Simulation summary

optB88-vdW//rev-vdW-DF2 run on bond-breaking step that turns adsorbed CH3C(CH3)NCCHN into adsorbed CH3C(CH2)NCCHN plus hydrogen adatom on Co/Si-terminated CoSi(100) (remark: the same calculation in rev-vdW-DF2 missed its lab check) finished: forward activation barrier from the adsorbed reactant = 0.64 eV
RPBE//rev-vdW-DF2 run on the reaction Al(C2H5)2(acac)* → Al(C2H5)(acac)* + C2H5* on Al/Sc-terminated Al3Sc(111), acac: acetylacetonate (remark: the reactant is unbound in this method, so this means little) finished: forward activation barrier from the adsorbed reactant = 1.15 eV
RPBE//rev-vdW-DF2 run on surface decomposition of SiH2I* to SiH2* + I* on the Si termination of TiSi2(111) in the C54 phase finished: forward activation barrier from the adsorbed reactant = 0.05 eV
rev-vdW-DF2 run on surface reaction CH3CC_ads → CH2CC_ads + H_ads on single-crystal Ru(0001) (remark: this method missed its lab check) finished: forward activation barrier from the adsorbed reactant = 0.74 eV
optB88-vdW//rev-vdW-DF2 run on CH3NH2_ads → CH3NH_ads + H_ads on aluminum-terminated Al3Ta(110) (remark: the same calculation in rev-vdW-DF2 missed its lab check) finished: forward activation barrier from the adsorbed reactant = 1.20 eV, TS energy vs. gas-phase reactant = 0.10 eV
optB88-vdW//rev-vdW-DF2 run on conversion of the ring species cyclo[CH(O)CH2CH2CHCHCH]* to cyclo[CH(O)CH2CHCHCHCH]* with release of H* onto Mo(110) (remark: the same calculation in rev-vdW-DF2 missed its lab check) finished: forward activation barrier from the adsorbed reactant = 0.26 eV
optB88-vdW//rev-vdW-DF2 run on SiClCH2CHCH2_ads → SiCH2CHCH2_ads + Cl_ads on silicon-terminated NiSi2(111) (remark: the same calculation in rev-vdW-DF2 missed its lab check) finished: forward activation barrier from the adsorbed reactant = 0.57 eV
r2SCAN+rVV10//rev-vdW-DF2 run on SiH2N(C(CH3)(NCH(CH3)2))(CH(CH3)2)* → iPr-amd* + SiH2* on the Si-terminated CoSi2(111) surface, iPr-amd: N,N'-diisopropylacetamidinate (remark: the same calculation in rev-vdW-DF2 missed its lab check) finished: forward activation barrier from the adsorbed reactant = 0.66 eV
optB88-vdW//rev-vdW-DF2 run on Ti(HCl)(NH2)Cl* → Ti(NH2)Cl* + HCl* on N/Ti-terminated TiN(100) (remark: the same calculation in rev-vdW-DF2 missed its lab check; freeing the products takes more than this barrier; a reactant or product has no intact minimum; further bonds break past the saddle) finished: forward activation barrier from the adsorbed reactant = 0.03 eV
rev-vdW-DF2 run on scission of surface-bound CH2C into surface-bound CH2 and a carbon adatom on Cu(111) (remark: this method missed its lab check) finished: forward activation barrier from the adsorbed reactant = 2.58 eV
optB88-vdW//rev-vdW-DF2 run on surface reaction BF2_ads → BF_ads + F_ads on single-crystal Ir(211) (remark: the same calculation in rev-vdW-DF2 missed its lab check) finished: forward activation barrier from the adsorbed reactant = 0.90 eV
RPBE//rev-vdW-DF2 run on splitting of surface-bound MoO(NH3)Cl2 into surface-bound MoO(NH2)Cl2 and one hydrogen adatom on the (001) face of beta-Mo2N terminated by molybdenum and nitrogen finished: forward activation barrier from the adsorbed reactant = 0.97 eV
r2SCAN+rVV10//rev-vdW-DF2 run on the reaction CHCHCHCHCHO* → CHCHCHCHCO* + H* on Co(0001) (remark: the same calculation in rev-vdW-DF2 missed its lab check; its magnetic state may differ from rev-vdW-DF2's) finished: forward activation barrier from the adsorbed reactant = 0.42 eV
RPBE//rev-vdW-DF2 run on bond scission in SiHBr2* yielding SiBr2* + H* on Si-terminated TiSi(210) (axes chosen so that b < c < a) finished: forward activation barrier from the adsorbed reactant = 0.46 eV
RPBE//rev-vdW-DF2 run on PH3(ads) → PH2(ads) + H(ads) on NiSi(010) (Ni/Si termination, b < a < c) finished: forward activation barrier from the adsorbed reactant = 0.49 eV, TS energy vs. gas-phase reactant = -0.02 eV
optB88-vdW//rev-vdW-DF2 run on reaction Rh(Cp)* → Rh* + (Cp)* on Rh(111) (remark: the same calculation in rev-vdW-DF2 missed its lab check; DFT didn't follow the whole path) finished: forward activation barrier from the adsorbed reactant = 0.76 eV
optB88-vdW//rev-vdW-DF2 run on the reaction AlCl3* → AlCl2* + Cl* on W(110) (remark: the same calculation in rev-vdW-DF2 missed its lab check; it probably has a faster way to split) finished: forward activation barrier from the adsorbed reactant = 0.08 eV, TS energy vs. gas-phase reactant = -2.35 eV
optB88-vdW//rev-vdW-DF2 run on reaction Al(N(CH3)2)* → Al* + N(CH3)2* on Al-terminated θ-CuAl2(001) (remark: the same calculation in rev-vdW-DF2 missed its lab check) finished: forward activation barrier from the adsorbed reactant = 0.55 eV
rev-vdW-DF2 run on reaction Ni(CH3NC(CH3)NCH2)(Me-amd)* → Ni(Me-amd)* + CH3NC(CH3)NCH2* on Ni-terminated δ-Ni2Si(100) (axes b < a < c), Me-amd: N,N'-dimethylacetamidinate (remark: this method missed its lab check) finished: forward activation barrier from the adsorbed reactant = 0.32 eV
RPBE//rev-vdW-DF2 run on Cl loss from CH3Cl* to give CH3* and Cl* on the N-terminated (10-11) facet of epsilon-TaN finished: forward activation barrier from the adsorbed reactant = 0.19 eV, TS energy vs. gas-phase reactant = -0.28 eV
optB88-vdW//rev-vdW-DF2 run on surface reaction AlH3_ads → AlH2_ads + H_ads on single-crystal Ni(111) (remark: the same calculation in rev-vdW-DF2 missed its lab check; a reactant or product has no intact minimum; further bonds break past the saddle) finished: forward activation barrier from the adsorbed reactant = 0.06 eV, TS energy vs. gas-phase reactant = -2.26 eV
r2SCAN+rVV10//rev-vdW-DF2 run on reaction AlH3(N(CH3)3)* → AlH3* + N(CH3)3* on Al/Ni-terminated NiAl(110) precovered with 4.3 CO per nm², surface cell area 0.94 nm² (remark: the same calculation in rev-vdW-DF2 missed its lab check on clean surfaces' barriers) finished: forward activation barrier from the adsorbed reactant = 0.99 eV, TS energy vs. gas-phase reactant = -1.46 eV
RPBE//rev-vdW-DF2 run on the reaction SiH2I2* → SiH2I* + I* on Si-terminated PtSi(011) (axes b < a < c) precovered with 3.8 CH2CHCH2 per nm², 1.58 nm² cell (remark: the barrier may be too high, as the path starts above the reactants' lowest state; the reactant is unbound in this method, so this means little) finished: forward activation barrier from the adsorbed reactant = 1.20 eV
RPBE//rev-vdW-DF2 run on CH3CCH_ads → CH3CC_ads + H_ads on aluminum-terminated Al3Ti(110) finished: forward activation barrier from the adsorbed reactant = 0.76 eV, TS energy vs. gas-phase reactant = -0.33 eV